Calculated properties

- CoCs₂F₆Tl (Immm): r2SCAN+U shifted to the HSE06 gap refractive index extrapolated to infinite wavelength 1.70, optical dielectric constant 2.90, index of refraction n for 589 nm light 1.76, direct absorption onset at α = 1 μm⁻¹ 2.68 eV, calculated absorption onset energy minus bandgap 0.03 eV, direct absorption onset at α = 10 μm⁻¹ 3.83 eV
- CuS₅Sn₂U (Cmc2₁): r2SCAN+rVV10 shifted to the HSE06 gap refractive index extrapolated to infinite wavelength 3.14, optical dielectric constant 9.85, index of refraction n for 589 nm light 3.52, Δn (long-wavelength limit) 0.301, Δn(589 nm) 0.303, direct absorption onset at α = 1 μm⁻¹ 1.04 eV